LaMgB₁₂ in P4/mmm was studied in r2SCAN meta-GGA, where its 5d orbital population per La atom (occupied states) equals 1.7, its occupied La 5d band center relative to the Fermi level equals -4.71 eV, its 4f orbital population per La atom (occupied states) equals 0.2, its occupied La 4f band center relative to the Fermi level equals -3.22 eV, its 2p orbital population per B atom (occupied states) equals 2.5 and its occupied B 2p band center relative to the Fermi level equals -5.75 eV.
Within r2SCAN meta-GGA, Cu₁₂Al₃Si in P4/mmm is found to have a 3d orbital population per Cu atom (occupied states) of 9.7, an occupied Cu 3d band center relative to the Fermi level of -3.57 eV, a 3p orbital population per Al atom (occupied states) of 2.7, an occupied Al 3p band center relative to the Fermi level of -4.15 eV, a 3p orbital population per Si atom (occupied states) of 3.4 and an occupied Si 3p band center relative to the Fermi level of -4.40 eV.
Within r2SCAN meta-GGA, La3Rh6Sb2 in Im-3m is found to have a 5d orbital population per La atom (occupied states) of 2.3, an occupied La 5d band center relative to the Fermi level of -2.17 eV, a 4f orbital population per La atom (occupied states) of 0.2, an occupied La 4f band center relative to the Fermi level of -1.50 eV, a 4d orbital population per Rh atom (occupied states) of 8.3 and an occupied Rh 4d band center relative to the Fermi level of -2.18 eV.
elpasolite Cs₂NaScBr₆ was studied in r2SCAN+rVV10, where its 5p orbital population per Cs atom (occupied states) equals 6.0, its centroid of the occupied Cs 5p PDOS (E_VBM = 0) equals -6.53 eV, its 3d orbital population per Sc atom (occupied states) equals 1.6, its 4p orbital population per Br atom (occupied states) equals 5.6 and its centroid of the occupied Br 4p PDOS (E_VBM = 0) equals -1.27 eV.
AmAtF in P4/nmm was studied in r2SCAN+rVV10, where its 2p orbital population per F atom (occupied states) equals 5.5 and its centroid of the occupied F 2p PDOS (E_VBM = 0) equals -7.56 eV.
NbMo₆Cr in Amm2 was studied in r2SCAN meta-GGA, where its 4d orbital population per Nb atom (occupied states) equals 4.2, its occupied Nb 4d band center relative to the Fermi level equals -2.61 eV, its 4d orbital population per Mo atom (occupied states) equals 5.2, its occupied Mo 4d band center relative to the Fermi level equals -2.77 eV, its 3d orbital population per Cr atom (occupied states) equals 5.0 and its occupied Cr 3d band center relative to the Fermi level equals -2.02 eV.
Within r2SCAN+rVV10, Li₂AgBr₂Cl in Cmc2₁ is found to have a 4d orbital population per Ag atom (occupied states) of 9.9, a centroid of the occupied Ag 4d PDOS (E_VBM = 0) of -1.44 eV, a 4p orbital population per Br atom (occupied states) of 5.7, a centroid of the occupied Br 4p PDOS (E_VBM = 0) of -1.77 eV, a 3p orbital population per Cl atom (occupied states) of 5.7 and a centroid of the occupied Cl 3p PDOS (E_VBM = 0) of -2.55 eV.
Within r2SCAN meta-GGA, RbSb(SO₄)₂ in R32 is found to have a 3p orbital population per S atom (occupied states) of 1.2, a centroid of the occupied S 3p PDOS (E_VBM = 0) of -6.47 eV, a 2p orbital population per O atom (occupied states) of 4.9 and a centroid of the occupied O 2p PDOS (E_VBM = 0) of -3.34 eV.
Within r2SCAN+rVV10, K4TlCe3Se8 in R-3m is found to have a 4f orbital population per Ce atom (occupied states) of 1.1, an occupied Ce 4f band center relative to the Fermi level of -0.47 eV, a 4p orbital population per Se atom (occupied states) of 4.8 and an occupied Se 4p band center relative to the Fermi level of -2.17 eV.
Ba₄CaMg₃ in Pmmm was studied in r2SCAN meta-GGA, where its 5p orbital population per Ba atom (occupied states) equals 6.0 and its occupied Ba 5p band center relative to the Fermi level equals -14.30 eV.
Within r2SCAN meta-GGA, Ir₆GaAl₅ in Cmmm is found to have a 3p orbital population per Al atom (occupied states) of 2.1 and an occupied Al 3p band center relative to the Fermi level of -5.82 eV.
Within r2SCAN meta-GGA, Sc₆In₂BO in Fm3̄m is found to have a 2p orbital population per B atom (occupied states) of 2.8, an occupied B 2p band center relative to the Fermi level of -1.87 eV, a 2p orbital population per O atom (occupied states) of 5.0 and an occupied O 2p band center relative to the Fermi level of -6.56 eV.
GaTe in R3m was studied in r2SCAN+rVV10, where its 4s orbital population per Ga atom (occupied states) equals 1.2, its centroid of the occupied Ga 4s PDOS (E_VBM = 0) equals -7.11 eV, its 4p orbital population per Ga atom (occupied states) equals 1.9, its 5s orbital population per Te atom (occupied states) equals 1.7, its centroid of the occupied Te 5s PDOS (E_VBM = 0) equals -11.59 eV and its 5p orbital population per Te atom (occupied states) equals 4.2.
La5IrIn2 in Pbam was studied in r2SCAN meta-GGA, where its 5s orbital population per In atom (occupied states) equals 1.2, its occupied In 5s band center relative to the Fermi level equals -5.16 eV, its 5p orbital population per In atom (occupied states) equals 2.2 and its occupied In 5p band center relative to the Fermi level equals -1.02 eV.
Within r2SCAN meta-GGA, NiPaU2S5 in Cmc21 is found to have a 5f orbital population per U atom (occupied states) of 3.1, an occupied U 5f band center relative to the Fermi level of -0.55 eV, a 3p orbital population per S atom (occupied states) of 4.4 and an occupied S 3p band center relative to the Fermi level of -4.36 eV.
Within r2SCAN+rVV10, C14H15BrO3 in P21 is found to have a 2p orbital population per C atom (occupied states) of 2.8, a centroid of the occupied C 2p PDOS (E_VBM = 0) of -4.47 eV, a 1s orbital population per H atom (occupied states) of 0.7, a centroid of the occupied H 1s PDOS (E_VBM = 0) of -4.74 eV, a 2p orbital population per O atom (occupied states) of 4.5 and a centroid of the occupied O 2p PDOS (E_VBM = 0) of -3.79 eV.